Computed values

Calculations on ZnS (zinc(II) sulfide) (space group P3m1) (-0.5% biaxial strain in the (10-10) plane) with Stillinger-Weber (force field) yield an energy relative to the unstrained structure of 0.306 meV/atom and an average in-plane normal stress (+ tensile, − compressive) of -0.510 GPa.
Calculations on AgAuTe2 (space group C2/m) with r2SCAN yield a calculated density of 8.472 g/cm³, a mean distance to the closest neighbouring atom of 2.703 Å, a lattice parameter a of 8.322 Å, a cell length b of 4.045 Å, a lattice parameter c of 7.132 Å and a conventional-cell β of 113.9 degrees.
Calculations on Cu<sub>2</sub>TlAlS<sub>3</sub>Se (space group P1) with LDA yield an E<sub>form</sub> of -0.56 eV atom⁻¹.
Calculations on SiC (space group Imm2) (+2.25% biaxial strain in the (010) plane) with PBEsol yield an energy relative to the unstrained structure of 15.11 meV/atom and an average in-plane normal stress (+ tensile, − compressive) of 9.841 GPa.
With PBEsol, we obtain for ZnC<sub>4</sub>H<sub>4</sub>Se<sub>3</sub>S (space group P1) a VRH shear modulus G of 8.45 GPa, an E<sub>VRH</sub> of 21.64 GPa, a maximum phonon frequency at Γ (simulation cell) of 2942 1/cm, an excess enthalpy over a mechanical mixture of C2 ZnC<sub>4</sub>H<sub>4</sub>S<sub>4</sub> and C2 ZnC<sub>4</sub>H<sub>4</sub>Se<sub>4</sub> of 1.813 meV/atom, an isotropic Poisson ratio (VRH) of 0.280 and a longitudinal wave velocity of the polycrystalline aggregate of 3.155 km s⁻¹.
Calculations on YSc<sub>3</sub>C<sub>2</sub> (space group R-3m) with PBEsol yield a bulk modulus K of 75 GPa.
With r2SCAN+SOC, we obtain for RuPt<sub>4</sub> (space group I4/m) a D(E) averaged from about 0.2 eV below to about 0.2 eV above E<sub>F</sub> of 1.270 states/eV per atom.
Calculations on SnGe<sub>4</sub>Si (space group P3m1) with GFN1-xTB (tight binding) yield a volume of 25.1 Å^3/atom.
With PBEsol, we obtain for HfTi2SnC4 (space group P3m1) a volume of 14.1 Å^3/atom.
Calculations on BaSrInGaAl<sub>2</sub> (space group Imm2) with r2SCAN yield an E<sub>form</sub> of -0.43 eV atom⁻¹.
Calculations on Rb<sub>2</sub>Li<sub>2</sub>ThO<sub>4</sub> (space group C2/m) (+0.75% biaxial strain in the (010) plane) with PBEsol yield an energy relative to the unstrained structure of 0.683 meV/atom and an average in-plane normal stress (+ tensile, − compressive) of 0.905 GPa.
Calculations on Li<sub>3</sub>Sr<sub>3</sub>P<sub>2</sub>Sb (space group P-62m) with vdW-DF2 yield an elastic constant C<sub>13</sub> of 19.67 GPa, an elastic constant C<sub>33</sub> of 88.41 GPa, an elastic constant C<sub>44</sub> of 31.98 GPa, an isotropic Poisson ratio (VRH) of 0.223, a longitudinal wave velocity of the polycrystalline aggregate of 4.559 km s⁻¹ and a transverse elastic wave velocity in the polycrystal of 2.722 km s⁻¹.